First-principles data

Fe4Ni (Fmmm)
functional: WC
total magnetic moment per atom: 1.97 μB/atom
measured: Fe0.8Ni0.2 (alloy): saturation moment per atom 2.22 μB

orthorhombic Ge1 Si1 Ti1 (F222)
functional: GGA-PBE
unit-cell edge length a: 4.939 Å
unit-cell parameter b: 8.462 Å
unit-cell edge length c: 8.697 Å
calculated density: 5.431 g/cc
avg. NN distance r$_{NN}$: 2.597 Å
shortest interatomic contact: 2.596 Å

trigonal C4 Mo1 Si3 (P3m1)
functional: GGA-PBE
formation energy: 0.00 eV per atom

HfSnSi2O8 (I-4m2), neutral O vacancy (3-fold site), 36-atom cell
functional: HSE06@PBE
computed largest eigenvalue gap in the neighborhood of the Fermi level: 3.083 eV
computed HOMO-LUMO gap: 3.083 eV

CrB-type nickel monoboride, (001)-oriented surface, 8.9 Å film
functional: GGA-PBEsol
avg. NN distance r$_{NN}$: 1.927 Å
separation of the film's two opposite outermost atomic planes: 7.327 Å
shortest interatomic contact: 1.786 Å

tetragonal Eu1 Ga4 (I4/mmm)
functional: GGA-PBE
highest spin moment of any atom: 6.564 μB

anti-CdI2-type ditantalum carbide
functional: r2SCAN meta-GGA
unit-cell edge length a: 3.113 Å
unit-cell edge length c: 4.947 Å
measured: a = 3.104, c = 4.941 Å (Mo2C type, pseudohexagonal)

rock-salt lead monoselenide, (110)-oriented surface, 13.1 Å film
functional: GGA-PBE
ionization potential: 4.62 eV

molybdenite (moly disulfide) (P6$_3$/mmc), Bi atom occupying a Mo lattice site, 1 in 8
functional: PBE+D3(BJ)
unit-cell edge length a: 3.254 Å
unit-cell edge length c: 11.87 Å
mean dopant-site bond length (CN = 6): 2.619 Å
change in average atomic volume: 5.074 %

monoclinic Ag1 Bi1 P2 Se6 (P2$_1$)
functional: GGA-PBE
remark: doubtful
average electron effective mass: 1.03 m₀

monoclinic C1 Si11 (Cm), neutral interstitial O atom, 36-atom cell, Si-rich
functional: GGA-PBEsol
formation enthalpy: -2.90 eV

tetragonal Al4 Sr1 (I4/mmm), Y atom occupying a Sr lattice site, 1 in 5
functional: r2SCAN meta-GGA
density of electronic states g(E) within roughly 0.4 eV on either side of the Fermi level: 0.320 states/eV per atom

rhombohedral As2 Co1 Ni1 Si2 (R3m), (11$\bar{2}$0)-oriented surface, 4.1 Å film
functional: DFT-LDA
density of electronic states g(E) within roughly 0.2 eV on either side of the Fermi level: 0.403 states/eV per atom

hexagonal Pt2 Si3 (P6$_3$/mmc)
functional: GGA-PBEsol
formation energy: -0.59 eV per atom

trigonal ordered Ga$_{0.5}$Al$_{0.5}$As (P3m1), Sn atom occupying an Al lattice site (site 2 of 2), 1 in 8
functional: PET-MAD-S 1.6+D3(BJ) (machine-learned potential)
substitutional energy: 1.17 eV

rhombohedral N8 Si3 Zr3 (R3), S atom occupying a N lattice site (next to 3 Si), 1 in 16
functional: r2SCAN meta-GGA
computed largest eigenvalue gap in the neighborhood of the Fermi level: 2.499 eV
computed HOMO-LUMO gap: 0.000 eV

In2NP (Pmc21), (110) surface, 10.0 Å film
functional: GGA-PBEsol
avg. NN distance r$_{NN}$: 2.209 Å
separation of the film's two opposite outermost atomic planes: 8.686 Å
shortest interatomic contact: 2.032 Å

orthorhombic Mg5 O6 Zn1 (Cmmm), (010)-oriented surface, 6.3 Å film
functional: rigid-ion Morse (force field)
surface energy: 1.10 J m⁻²

RuNiSi4 (P4/mmm), (101) surface, 9.6 Å film
functional: GGA-PBE
avg. NN distance r$_{NN}$: 2.350 Å
separation of the film's two opposite outermost atomic planes: 7.761 Å
shortest interatomic contact: 2.299 Å

cubic Ba1 O6 Sc1 Sr1 Ta1 (F$\bar{4}$3m), Pb atom occupying a Sc lattice site, 1 in 4
functional: GGA-PBEsol
computed largest eigenvalue gap in the neighborhood of the Fermi level: 1.584 eV
computed HOMO-LUMO gap: 0.000 eV

trigonal C1 Hf2 N1 (P$\bar{3}$m1)
functional: GGA-PBEsol
density of electronic states g(E) within roughly 0.2 eV on either side of the Fermi level: 0.287 states/eV per atom
avg. Fermi velocity v$_F$: 5.533 10⁵ m/s

tetragonal strontium hydride fluoride (SrHF) (I$\bar{4}$m2), S atom occupying a F lattice site, under +0.75% of biaxial strain in the (001) plane, 1 in 8
functional: GGA-PBEsol
unit-cell edge length a: 4.112 Å
unit-cell edge length c: 5.957 Å
mean dopant-site bond length (CN = 4): 2.698 Å
change in average atomic volume: 3.976 %

CaCu5-type YCu$_5$ (P6/mmm), neutral Cu vacancy (8-fold site), 36-atom cell
functional: r2SCAN meta-GGA
average nearest-neighbor outward relaxation at the defect site: -0.021 Å
largest host-atom relaxation distance: 0.032 Å

tungsten(IV) oxide (WO$_2$), (100) film, about 10 Å thick, with S for the outermost O
functional: GGA-PBE
avg. NN distance r$_{NN}$: 2.007 Å
thickness d from the bottommost to the topmost atom: 11.00 Å
substituent–host NN distance in the slab: 2.287 Å